Simulation summary

| Compound | Case | Theory | Remark | Result |
|---|---|---|---|---|
| Cu(111) (clean surface) | reaction [C2H3O2]* + AlMe3 → Me* + [C2H3O2]AlMe2* (AlMe3 = trimethylaluminium) at a full inhibitor layer of acetic acid (bound by AcOH → C2H3O2* + ½ H2; 6.7 per nm²), less one molecule per cell,, 1.48 nm² cell, gas at 10 Pa | transition-state theory on rev-vdW-DF2//r2SCAN+rVV10 | not checked against measurements; with estimated vibrations | log10(r_net / s⁻¹) per site at 150 °C, competing reactions neglected 1.1; log10(r_net / s⁻¹) per site at 250 °C, competing reactions neglected 0.8; log10(r_net / s⁻¹) per site at 350 °C, competing reactions neglected 0.7 |
| the product complex of the gas-phase reaction CoCp(CO)2 + Si(CH3)(OSiH3)3 → Co(CH3)(CO)2 + Si(OSiH3)3(cyclo[CHCHCHCHCH]) | singlet; second reactant: a molecular model of a methyl; surface modeled: a low-k organosilicate | ωB97M-V//ωB97X-D3(BJ) | not checked against measurements | ΔH(298 K) relative to separated reactants 137.6 kJ/mol |
| CoSi(100) slab with one Ru atom substituted at the Si site 0.6 Å below its Co/Si-terminated surface | - | rev-vdW-DF2 | this method missed its lab check on pure metals; the clean slab may be magnetic | reaction energy ΔE for host + Ru(s) → Ru-substituted host + Si(s) 2.04 eV |
| SiOCH model surface of methylated a-SiO₂ (2.8 Si-CH₃/nm², 1.4 OH/nm²) | reaction GeH4 → GeH3* + H* (with the H going to the surface's O, opening one of the surface's Si-O bonds), 1.45 nm² cell, gas at 10 Pa | transition-state theory on ωB97M-V//r2SCAN+rVV10 | r2SCAN+rVV10 missed its lab check on sticking probabilities; a lower path may exist; one patch of a glass that a learned potential made; the slab may have a lower form; with estimated vibrations | log10 of the rate constant from the adsorbed state in s⁻¹ at 250 °C -17.1 |
| the transition state of the gas-phase silylation RhCp(CO)2 + SiH4 → Rh(SiH3)(CO)2 + CpH | singlet path, step 1 of 2 | ωB97X-D3(BJ) | - | length of the Rh–C bond that is cleaved in the reaction 2.25 Å; Mayer bond order for the rhodium–carbon bond that undergoes cleavage in the reaction 1.36; length of the H–Si bond that is cleaved in the reaction 1.55 Å; Mayer bond order for the hydrogen–silicon bond that undergoes cleavage in the reaction 0.71; d(Rh–Si) for the bond formed by the reaction 2.70 Å; Mayer bond order (MBO) of the Rh–Si bond created during the reaction 0.34 |
| the gas-phase dissociative electron attachment e⁻ + Si(CF3)Cl2 → Si(CF3)Cl⁻ + Cl | - | CCSD(T)//ωB97X-D3(BJ) | not checked against measurements | thermodynamic energy threshold E_thr at 0 K 1.40 eV |
| gas-phase dissociative ionization e⁻ + Hf(NMe2)2(NEtMe) → Hf(NMe2)2 + NEtMe⁺ (rearranged) + 2 e⁻ | - | ωB97M-V//ωB97X-D3(BJ) | not checked against measurements | thermodynamic energy threshold E_thr at 0 K 8.80 eV |
| amorphous InGaZnO₄ with 6.9 OH/nm² | Mo(CO)6 adsorbed, 1.16 nm² cell | transition-state theory on rev-vdW-DF2//r2SCAN+rVV10 | not checked against measurements; one patch of a glass that a learned potential made; the slab has a lower form | Arrhenius activation energy for molecular desorption (250 °C) 0.51 eV; decadic logarithm of the molecular desorption rate constant in s⁻¹ at 150 °C 10.9; decadic logarithm of the molecular desorption rate constant in s⁻¹ at 250 °C 12.1; decadic logarithm of the molecular desorption rate constant in s⁻¹ at 350 °C 12.9 |
| Si-O bond breaking by HF₂⁻(aq) in SiO₂ modeled as a Si(OH)₃-OSiH₃ cluster | 1 further explicit water, etchant at 1 mol/L, associative path | ωB97M-V/SMD//B3LYP-D4 | this method missed its lab check; with so few waters the separated reactants lie too high, so the etchant seems too reactive | reactant complex (RC) electronic energy relative to infinitely separated reactants -56.2 kJ/mol; ΔE_elec of TS1 (Si-F formation) vs. separated reactants -25.6 kJ/mol; electronic energy of the adduct intermediate relative to the separated reactants -46.7 kJ/mol; E_elec(TS2, Si–O breaking and H transfer) − E_elec(separated reactants) -28.0 kJ/mol; electronic energy of the exit-channel complex relative to the separated-reactant asymptote -60.7 kJ/mol |
| gas-phase ion-pair formation e⁻ + SnMe2(OH)2 → SnMe2(OH)⁺ + OH⁻ + e⁻ | - | B2GP-PLYP-D3(BJ)//ωB97X-D3(BJ) | not checked against measurements | thermodynamic energy threshold E_thr at 0 K 8.89 eV |
| H-passivated Si(100)-2×1 surface with H–Si–Si–H dimers | ordered monolayer of the alkene C13H24 (Si-H* + R-CH=CH2 → Si-CH2CH2R*, R = undec-10-enyl), 3.38 molecules per nm², 2 per cell | rev-vdW-DF2 | this kind of calculation missed its lab check | monolayer thickness (top atom of the uncoated surface to top atom of the molecules, excluding H) 10.2 Å |
| PCl₃ adsorbed on the clean, buckled-dimer Ge(100)-p(2×2) surface | coverage 0.78 per nm², reacted: split into PCl2 (on Ge) and Cl (on Ge), 1 P-Cl bond opened | r2SCAN+rVV10 | this method missed its lab check; other products may be lower | adsorption energy with surface reaction, referenced to the gas-phase molecule (exothermic negative) -2.40 eV |